BaRhO6I [P312], (11-20) surface, 7.9 Å film | SevenNet-l3i5 (machine-learned potential) | surface formation energy: 0.61 J/m²
tetragonal SrMgPd₂Ga [I4̄m2], Zn replacing Ga, sublattice concentration 1/5 | HSEsol | electronic DOS in a window of about ±0.4 eV centered on the Fermi energy: 0.372 states/eV per atom
tetragonal AgCu₄(101) slab [P4/nmm], 10.7-Å-thick slab | PBEsol | surface formation energy: 1.65 J/m²
cubic Rh₂ZnGe(110) slab [Fm3̄m], 6.3-Å-thick slab | HSE12s (remark: doubtful: it includes the strain energy of another functional's geometry) | surface formation energy: 1.37 J/m²